| Crystal | Space group | System | Method | Remark | Result |
|---|---|---|---|---|---|
| titanium silicide (TiSi) | Pnma | free-standing 1.3 nm thick (100) film, [001] transport at 300 K, 16 atomic layers, two Ti-terminated surfaces with an as-cut outer Ti–Si interlayer distance of 0.86 Å | DFT (r2SCAN) | not checked against measurements; very sensitive to the Fermi level | ballistic conductance per width 3.00 G₀/nm; ballistic conductance per cross-sectional area 0.178 ×10¹⁵ S/m²; ratio to the bulk's ballistic conductance per area 0.769; ratio to the bulk's conductivity (at the same constant relaxation time) 0.477 |
| the reaction PO* → O* + P* on Rh(211) | - | - | optB88-vdW//rev-vdW-DF2 | the same calculation in rev-vdW-DF2 missed its lab check | activation barrier from the adsorbed reactant 0.89 eV |
| a-InGaZnO4 | - | O atom (neighbours In at 2.12 Å (which has 4 O), Ga at 2.12 Å (6 O), In at 2.13 Å (6 O), In at 2.42 Å (6 O); 2.21 Å from the defect) at an O vacancy (charge +2; the missing O was bonded to 3 In and 1 Ga; nearest metals In at 2.1 Å, Ga at 2.3 Å, In at 2.5 Å, In at 3.0 Å and Ga at 3.3 Å), spectrum broadened by 1 eV, photon energies calibrated using the experimental ZnO peak | r2SCAN with a full core hole | not checked against measurements; a learned potential made the glass; includes a lasting rearrangement of the glass | peak cross-section of the O K-edge absorption (1st of 2 peaks) 1.00 Mb; peak cross-section of the O K-edge absorption (2nd of 2 peaks) 0.46 Mb |
| unsupported 8-cation-layer (110) slab cleaved from ferroelectric o-Hf0.5Zr0.5O2 (Pca21) | - | polarized along c, alternating planes of hafnium and zirconium, 3 oxygen per 37 Å² of each face exchanged one-to-one for NH | r2SCAN+rVV10 | not checked against measurements; sensitive to the arrangement of H; the k-mesh can miss a band edge | ionisation energy (mean of both faces) 5.40 eV; electron affinity (mean of both faces) 1.72 eV; calculated band gap (counting any surface states) 3.67 eV |
| molybdenum silicide (MoSi2) | I4/mmm | C11b crystal, (110)[1-11] shear loading, hydrostatic confining pressure held at 8 GPa, other stresses relaxed, stress and strain exclude the hydrostatic preload | DFT (r2SCAN) | - | true shear stress (at 1.4% shear strain) 2.94 GPa; true shear stress (at 3.5% shear strain) 7.30 GPa; true shear stress (at 7% shear strain) 14.2 GPa; true shear stress (at 10.5% shear strain) 20.6 GPa; true shear stress (at 14% shear strain) 25.9 GPa; true shear stress (at 17.5% shear strain) 30.1 GPa |
| Zr | P63/mmc | H trapped at a vacancy, vacancies in equilibrium, under 1 bar of H2, if no compound forms | r2SCAN+rVV10 on rescaled r2SCAN geometries | not checked against measurements | log10 of the solubility in H atoms per host atom (100 °C) -23.4; log10 of the solubility in H atoms per host atom (400 °C) -14.1; log10 of the solubility in H atoms per host atom (800 °C) -9.8 |
| CH3-functionalized a-SiO2 with 4.1 Si-CH3 sites per nm² | - | C atom (bonded to 3 H and Al; one of 2 alike) of intact adsorbed AlMe2(OiPr), at a coverage of 0.69/nm² | HSE06 ΔSCF on r2SCAN+rVV10 geometries | its lab check passed, but had no case like this; one small patch, and a learned potential made the glass | core-level C 1s binding energy (from the vacuum level of the adsorbate-free surface, calibrated to one measured line) 288.04 eV |
| aminated m-HfO2(001) surface with bridging NH2 and bridging OH coverages of 3.8 and 3.8 nm⁻², respectively | - | surface O atom (bonded to 2 Hf, and to Hf of the adsorbate; accepting an H bond from O; 0.4 Å below the adsorbate-free surface's top heavy atom) beside the adsorbed product of the step N-H* + Hf(NMe2)4 → N-Hf(NMe2)3* + HNMe2, at a coverage of 0.95/nm² | r2SCAN+rVV10 | the surface is metastable, as it has a lower form; the product may have lower forms | shortest bond length O-Hf 2.06 Å; longest bond length O-Hf 2.09 Å; bond length O-Hf (to the adsorbate) 2.23 Å; hydrogen-bond length from H to its acceptor (accepted from O) 1.79 Å |
| gas-phase dissociative ionization e⁻ + Se(OEt) → Se + OEt⁺ (rearranged) + 2 e⁻ | - | - | ωB97M-V//ωB97X-D3(BJ) | not checked against measurements | thermochemical threshold energy at 0 K 8.61 eV |
| Si40C44H60 model of a-SiC:H at 42 at% H | - | reaction Si-C + HF → Si-F + H-C of one molecule with one Si-C bond, scission of one typical 1.95 Å bond, first shell of attacked Si: 1 H + 3 C, of departing C: 4 Si, Si–C–Si angles involving this bond 108°, 109° and 110° | r2SCAN+rVV10 | this method missed its lab check on reaction energies; the glass is a bond-switching model | reaction energy (from the free gas and the empty glass, negative if favourable) -0.81 eV |
| 4H-SiC | P63mc | aluminum–carbon defect pair (Al_Si–C_i), 4H polytype, charge 0, Cs symmetry, local vibrational mode: the highest of 2, mainly a stretch of C-C | RPBE at r2SCAN's lattice | - | harmonic wavenumber 1744 cm-1 |
| CsCl-type RhAl with a Σ33 (714)[11-2] symmetric tilt grain boundary | - | - | RPBE | not checked against measurements | work of separation 2.40 J/m² |
| non-crystalline In-Ga oxide of metal composition In:Ga = 3:1 | - | In atom (bonded to 5 O; to 6 O without the defect; 2.30 Å from the defect) at an O vacancy (charge +2; the missing O was bonded to 4 In; nearest metals In at 2.3 Å, In at 2.3 Å, In at 2.5 Å, In at 3.0 Å and In at 3.2 Å) | DFT (r2SCAN) | not checked against measurements; a learned potential made the glass; includes a lasting rearrangement of the glass; without the cell's charged background, about 0.2 eV higher per unit of positive charge; with the core hole its sign may differ | initial-state In 1s binding-energy shift (relative to its element's mean in the defect-free film) 0.32 eV; initial-state In 1s binding-energy shift (relative to the same atom without the defect) 0.29 eV |
| tungsten silicide (WSi2) | I4/mmm | stacking fault on (110), displaced by 1/4[1-11], at an equibiaxial in-plane strain of 2% in tension | RPBE on r2SCAN geometries | the same calculation in r2SCAN missed its lab check | fault energy 364 mJ/m² |
| substrate-free (100) film of beta-Ga2O3 (C2/m) made up of 6 cationic layers | - | indexing cell: 12.2 × 3.0 × 5.8 Å, supercell: 2×1, surfaces: bare | one-shot HSE06 on r2SCAN+rVV10 orbitals and geometries | not checked against measurements; the k-mesh can miss a band edge | ionisation energy (mean of both faces) 8.18 eV; electron affinity (mean of both faces) 4.12 eV; calculated band gap (counting any surface states) 4.05 eV |
| interstitial H near the interface of Si3N4 on the polar faces of Al0.25Ga0.75N | - | N-face (000-1) Al0.25Ga0.75N against Si3N4, interface 2, 5.8 Å into the Al0.25Ga0.75N, neighbours 1 N (charge +1) or 3 Al (charge -1) | hybrid DFT (HSE06) | one site in one model; one charge is only metastable; the H stays a proton, with its electrons on the stack's own atoms; this method missed its lab check; includes rebonding | vertical level above valence band of Al0.25Ga0.75N (charge 0 to +1) 2.67 eV; relaxation energy after the vertical transition (charge 0 to +1) 1.99 eV; mass-weighted displacement ΔQ between the charge states (+1/0) 5.2 amu^½ Å |
| Br2 adsorbed on bare anatase TiO2(101) | - | coverage 0.86 per nm², intact | r2SCAN+rVV10 | - | shortest bond from adsorbate Br to surface Ti 3.00 Å; largest change in Br-Br bond length on adsorption 0.003 Å |
| perovskite phase of GdAlO3 | - | Pnma symmetry, no applied stress | r2SCAN+rVV10 | not checked against measurements; 4f levels left out | share of O in the valence band edge 0.91; share of Gd in the valence band edge 0.08; share of Gd in the conduction band edge 0.83; share of O in the conduction band edge 0.17 |
| the gas-phase ion-pair formation e⁻ + BF2Br → BFBr⁺ + F⁻ + e⁻ | - | - | PBE0-D3(BJ)//ωB97X-D3(BJ) | not checked against measurements | thermochemical threshold energy at 0 K 11.57 eV |
| gaseous LaF | - | name: lanthanum monofluoride | ωB97M-V//ωB97X-D3(BJ) | spin-contaminated | adiabatic ionization energy 5.51 eV |
| gas-phase reaction BCl2(acac) → BCl(acac) + Cl | - | acac: acetylacetonato | CCSD(T)//PBE0-D3(BJ) | not checked against measurements | bond dissociation enthalpy at 298 K 315.2 kJ/mol |
| reaction Mo(C6H6)2* → Mo(cyclo[CCHCHCHCHCH])(C6H6)* + H* on Mo(110) | - | - | rev-vdW-DF2 | this method missed its lab check | activation barrier from the adsorbed reactant 0.67 eV; energy of the transition state relative to the gas-phase reactant -1.36 eV |
| V_O near the a-HfO2/a-InGaZnO4 interface | - | distance to interface 2 = 6.5 Å, in a-InGaZnO4, nearest neighbors 1 × Ga, 1 × In, 1 × Zn | hybrid DFT (HSE06) | one site in one model; one charge is only metastable; the glass itself may hold the carrier; a nearby site is lower; a lower state of another sort isn't counted; a lower structure may be missing; this method missed its lab check | transition level above valence band of amorphous InGaZnO4 (+2/+1) 2.69 eV; transition level below conduction band of amorphous InGaZnO4 (+2/+1) -0.07 eV; transition level above valence band of amorphous HfO2 (+2/+1) 2.13 eV; transition level below conduction band of amorphous HfO2 (+2/+1) 3.42 eV |
| Nb2CAs MAX phase | P63/mmc | r2SCAN structure | HSE06 + Boltzmann transport with a constant relaxation time | the same calculation in r2SCAN missed its lab check on Hall coefficients for a constant mean free path | ordinary weak-field Hall coefficient at 295 K (negative if electron-like) (field along a) -1.29 ×10⁻¹⁰ m³/C; ordinary weak-field Hall coefficient at 295 K (negative if electron-like) (field along c) -1.40 ×10⁻¹⁰ m³/C; ordinary weak-field Hall coefficient at 295 K (negative if electron-like) (averaged over directions) -1.33 ×10⁻¹⁰ m³/C |